## HfSnTeSSe₂, isolated sheet
DFT (PBE) results
E_mix (reference: HfSnS₂Se₂ and HfSnTe₂Se₂ sheets of the same type): 5.788 meV per atom

## Hf₂Sn₂Te₃SSe₄, isolated sheet
WC results
remark: doubtful: it includes the strain energy of another functional's geometry
E_mix (reference: HfSnS₂Se₂ and HfSnTe₂Se₂ sheets of the same type): 1.603 meV per atom